Calculated properties

Formula & Symmetry & System & Functional & Remark & Axial hyperfine parameter b of ⁹¹Zr (defined by A∥ = a + 2b) [MHz] \\
\hline
monoclinic ZrO2 & P21/c & C on O's site next to C on O's site, charge -1, spin 1/2, on the O site with 4 Zr at a mean 2.21 Å and the O site with 3 Zr at a mean 2.09 Å, about C1 symmetry, nucleus: Zr with 6 O at 2.08 to 2.29 Å and 1 C at 2.38 Å, 3.72 Å from the atom with the most spin & r²SCAN on HSE06 geometries & hardly checked against measurements for such a metal; this charge is never the stable one; the orbital term is left out, and may be large; the isotropic part lacks core polarization; in a test radical the isotropic part was over 25% off the all-electron value & -4.78 \\